Computed values

compound  method  result
Σ11(113) grain boundary in Ir with substitutional S at the loose site in a 3-fold supercell  PET-MAD (a learned potential)  ΔE_seg per defect -0.445 eV; excess volume 0.551 Å
Ir Σ27(115) GB with P segregated to interstitial position 1  r²SCAN (VASP, on a learned potential's structure, coarse mesh)  ΔE_seg per defect -3.05 eV
(10-15) grain boundary in Ru with C in hole 1 and C in hole 2 and S for its roomy atom  r²SCAN (our DFT code, on a learned potential's structure, mesh ang: 32)  ΔE_seg per defect -1.41 eV; E_GB -0.0933 J/m²
a Σ11(113) grain boundary in Cu with C in hole 2 and C for its tight atom, in a 4-fold cell  PET-MAD (a learned potential)  ΔE_seg per defect 0.521 eV; E_GB 0.738 J/m²; excess volume 0.597 Å
Σ5(310) tungsten grain boundary with oxygen occupying interstitial position 1  PET-MAD (a learned potential)  ΔE_seg per defect -3.73 eV; E_GB -1.61 J/m²; excess volume 0.573 Å
(11-22) grain boundary in ruthenium with carbon occupying interstice 1 and replacing the host atom at the spacious site  r²SCAN (our DFT code, relaxing)  ΔE_seg per defect -0.0277 eV; excess volume 0.780 Å; specific GB resistivity γ 0.6719 fΩ m²
a Σ13(510) grain boundary in W with S for its roomy atom  PET-MAD (a learned potential)  ΔE_seg per defect -1.89 eV; excess volume 0.951 Å
(11-23) boundary between ruthenium grains with interstitial sulfur impurities in cavities 1 and 2  r2SCAN  ΔE_seg per defect -2.51 eV; excess volume 1.07 Å; specific GB resistivity γ 0.8496 fΩ m²
Ru (21-30) GB with O at interstitial site 1 and at the large- and small-volume substitutional sites  PET-MAD (a learned potential)  ΔE_seg per defect -1.38 eV; E_GB -0.671 J/m²; excess volume 1.06 Å
a Σ11(113) grain boundary in Cu with S for its roomy atom and its tight atom taken out, in a 2-fold cell  PET-MAD (a learned potential)  ΔE_seg per defect -0.247 eV; excess volume 1.24 Å
a Σ13(134) grain boundary in Mo with C in hole 1 and S for its tight atom  PET-MAD (a learned potential)  ΔE_seg per defect -1.38 eV; E_GB -0.00959 J/m²; excess volume 0.726 Å
Σ5(210) grain boundary in Cu with O at interstitial site 1 (2-fold supercell)  LDA (Quantum ESPRESSO, on a learned potential's structure)  ΔE_seg per defect -1.31 eV; E_GB 0.369 J/m²
Σ = 7 (123) CSL boundary in molybdenum (second structure) with interstitial carbon in cavity 2  PET-MAD (a learned potential, grain ang: 16, relaxed ang: 12)  ΔE_seg per defect -1.50 eV; excess volume 0.293 Å
Σ7 twist (111) grain boundary in Cu with its roomy atom taken out, in a 2-fold cell  PET-MAD (a learned potential, grain ang: 20, relaxed ang: 15)  ΔE_seg per defect -0.478 eV; E_GB 0.496 J/m²; excess volume 0.208 Å
Σ3(112) boundary in copper with S and O occupying interstitial voids 1 and 2, respectively, and an additional O substituting for Cu at the compressed site  r2SCAN  ΔE_seg per defect -0.726 eV; E_GB -1.55 J/m²; excess volume 2.05 Å; specific GB resistivity γ 1.879 fΩ m²
Σ5(210) iridium grain boundary with silicon occupying interstitial position 1  PET-MAD (a learned potential)  ΔE_seg per defect -1.10 eV; E_GB 0.334 J/m²; excess volume 0.873 Å
Σ7(123) GB of Cu co-doped with S (interstitial position 1) and C (interstitial position 2)  PET-MAD (a learned potential)  ΔE_seg per defect -0.658 eV; E_GB 0.0414 J/m²; excess volume 1.08 Å
Ru (10-13) GB with C_i (site 1) + O_Ru (tight site)  r2SCAN  ΔE_seg per defect -0.946 eV; E_GB -0.567 J/m²; excess volume 0.916 Å; specific GB resistivity γ 0.6344 fΩ m²
Σ11(332) grain boundary in Ir with substitutional Cl at both the loose and tight sites  PET-MAD (a learned potential)  ΔE_seg per defect -2.23 eV; excess volume 1.28 Å
Mo Σ3(111) grain boundary with O at interstitial site 2 (2-fold supercell)  LDA (VASP, on a learned potential's structure)  ΔE_seg per defect -2.46 eV; E_GB 0.865 J/m²
Mo Σ3(110) twist GB with F_Mo (tight site)  PET-MAD (a learned potential)  ΔE_seg per defect -1.80 eV; excess volume 0.675 Å
Ir Σ17(223) GB with H_i (site 2) + C_i (site 3) + N_Ir (loose site) + P_Ir (tight site)  r2SCAN  ΔE_seg per defect -1.10 eV; E_GB -0.924 J/m²; excess volume 1.22 Å; specific GB resistivity γ 1.061 fΩ m²
a Σ3(112) grain boundary in Mo with its tight atom taken out, in a 2-fold cell  r2SCAN  ΔE_seg per defect -0.535 eV; E_GB 2.32 J/m²; excess volume 0.496 Å; specific GB resistivity γ 0.8296 fΩ m²
Σ17(530) molybdenum grain boundary with boron segregated to interstitial site 1  PET-MAD (a learned potential)  ΔE_seg per defect -2.74 eV; E_GB 0.271 J/m²; excess volume 0.295 Å
B-decorated Σ11(113) boundary in Rh (interstitial position 1)  r2SCAN  ΔE_seg per defect -0.708 eV; E_GB -0.443 J/m²; excess volume 0.485 Å; specific GB resistivity γ 0.3522 fΩ m²
Rh Σ27(115) with H_i at site 1, F_i at site 2 and F_Rh at the loose GB site  PET-MAD (a learned potential)  ΔE_seg per defect -1.65 eV; E_GB -2.96 J/m²; excess volume 1.56 Å
Σ3(112) grain boundary in Mo with O in hole 1 and O in hole 2 and S for its tight atom, in a 2-fold cell  PET-MAD (a learned potential, grain ang: 16, relaxed ang: 12)  ΔE_seg per defect -1.54 eV; E_GB -2.44 J/m²; excess volume 1.03 Å
Σ27(552) molybdenum grain boundary with sulfur replacing the host atoms at both the spacious site and the crowded site  r²SCAN (our DFT code, relaxing)  ΔE_seg per defect -2.18 eV; excess volume 1.13 Å; specific GB resistivity γ 1.206 fΩ m²
a Σ19(116) grain boundary in Rh with H in hole 1 and S in hole 3 and H for its roomy atom and P for its tight atom  r2SCAN  ΔE_seg per defect -0.689 eV; E_GB 0.468 J/m²; excess volume 0.997 Å
second variant of the (21-30) grain boundary in ruthenium with its loosely packed atom missing  PET-MAD (a learned potential)  ΔE_seg per defect -1.15 eV; E_GB 2.19 J/m²; excess volume 0.357 Å
Σ17(223) grain boundary in Cu with Si in hole 1 and Si in hole 2 and its roomy atom taken out  r²SCAN (our DFT code, relaxing)  ΔE_seg per defect -0.38 eV; E_GB 0.73 J/m²; excess volume 1.05 Å; specific GB resistivity γ 0.4906 fΩ m²
W Σ9(114) grain boundary (structure 2) with substitutional Si at the loose site  r2SCAN  ΔE_seg per defect -0.259 eV; E_GB 2.96 J/m²; excess volume 0.748 Å; specific GB resistivity γ 1.596 fΩ m²